Simulation summary

r2SCAN+rVV10 predicts that wurtzite Al0.75Sc0.25N with Hf on 6.25% of the cation sites and compensating vacancies on 2.08% of the cation sites ((0001) film at +2% biaxial strain, one quasi-random Al32Sc12Hf3N48 cell, lowest unconstrained path found for polarization reversal in 48 formula units) (remark: not checked against measurements) has a switching barrier of 37.6 meV per formula unit.

DFT (r2SCAN) predicts that substitutional tantalum on the hafnium site ($\mathrm{Ta_{Hf}}$) in hafnium zirconium oxide (HfZrO$_4$) in Pc, No. 7 (total magnetic moment 0 μB for q = -3 and 1 μB for q = -4) (remark: one charge would lose its carrier to a band; from an extrapolated curve; such values missed their lab check) has a relaxation energy (charge -4, from the geometry of charge -3) of 0.73 eV and a Huang Rhys factor (charge -4, from the geometry of charge -3) of 40.

DFT (r2SCAN) predicts that H interstitial close to the Si(001)/Si$_2$N$_2$O interface (0.8 Å inside a-Si$_2$N$_2$O from interface 1, Si coordination number 1 (q = +1) and 1 (q = -1)) (remark: one site in one model; shallow levels aren't counted; includes a wider rearrangement of the stack) has a stable charge with the Fermi level at the VBM of Si of 1 e and a stable charge with the Fermi level at the CBM of Si of -1 e.

DFT (r2SCAN) gives an O-site vacancy near the SiO$_2$ (nitrided)/SiC (4H, polar faces) interface (0.4 Å into the amorphous SiO2 from interface 1, the Si face, (0001), of 4H-SiC against nitrided SiO2, total charge 0, reaction: Si-Si + NH3 → Si-NH2 + H-Si) (remark: one path at one site in one model; an end point may not be fully relaxed; may include a change elsewhere in the stack; the path dips below its start; only H's modes are counted, with one too many at the saddle; not checked against measurements) a zero-point correction to the forward barrier (with hydrogen) of -0.083 eV, a zero-point correction to the forward barrier (with deuterium) of -0.059 eV, a zero-point correction to the reverse barrier (with hydrogen) of 0.011 eV, a zero-point correction to the reverse barrier (with deuterium) of 0.008 eV, a zero-point correction to the reaction energy (with hydrogen) of -0.094 eV and a zero-point correction to the reaction energy (with deuterium) of -0.066 eV.

LAK with a full core hole on r2SCAN geometries predicts that an O atom (of a hydroxyl; neighbours Ga at 1.92 Å (which has 5 O), Zn at 2.09 Å (4 O), Zn at 2.13 Å (4 O); H at 0.979 Å; 0.98 Å from the defect) at interstitial H (charge +1; as a hydroxyl; nearest metals Zn at 2.4 Å, Zn at 2.4 Å, Zn at 2.4 Å, Ga at 2.4 Å and In at 2.7 Å) in a-InGaZnO$_4$ (low density, 5.53 g/cc) (spectral broadening 1 eV, measured ZnO peak used as the energy calibration standard) (remark: such values missed their lab check; a learned potential made the glass) has an onset of the O K-edge absorption (where the cross-section reaches 0.25 Mb) of 534.06 eV, a centroid of the O K-edge absorption (over 528 to 548 eV) of 539.32 eV, a peak energy of the O K-edge absorption (1st of 2 peaks) of 537.1 eV and a peak energy of the O K-edge absorption (2nd of 2 peaks) of 539.4 eV.

transition-state theory with Eckart tunneling on PBE0-D3(BJ)//ωB97X-D3(BJ) gives the gas-phase insertion Ti(CH3)2Cp2 + SiCl2 → Ti(SiCl2CH3)(CH3)Cp2 (remark: the same calculation in ωB97M-V missed its lab check on rates; overstated, as the saddle lies below the reactants; may be far slower at low pressure) a log10 of the rate constant in cm³ molecule⁻¹ s⁻¹ (100 °C, high-pressure limit) of -13.0, a log10 of the rate constant in cm³ molecule⁻¹ s⁻¹ (200 °C, high-pressure limit) of -13.5, a log10 of the rate constant in cm³ molecule⁻¹ s⁻¹ (300 °C, high-pressure limit) of -13.8 and a log10 of the rate constant in cm³ molecule⁻¹ s⁻¹ (400 °C, high-pressure limit) of -14.0.

one-shot HSE06 on r2SCAN+rVV10 orbitals and geometries predicts that a vacuum-separated ZrO$_2$ (111) slab containing 6 cation layers and constructed from the monoclinic structure (space group P21/c) (bare slab, 2 Y_Zr + 1 V_O per 49 Å² cell, Y in the 2nd cation layer) (remark: the same calculation in r2SCAN+rVV10 missed its lab check) has a segregation energy from the film's middle (negative if favorable) of -0.573 eV per Y.

ωB97M-V//r2SCAN+rVV10 predicts that Ta(NMe2)5 adsorbed on hydroxylated monoclinic HfO2(001), with 7.6 bridging OH per nm² (adsorbed as the whole molecule, 0.95 per square nanometre) (remark: not checked against measurements) has an adsorption energy (negative if bound) of -1.34 eV.